Calculated properties

PBEsol gives AgAu4PdSn2 (Pmm2, No. 25) a formation energy of -0.12 eV/atom.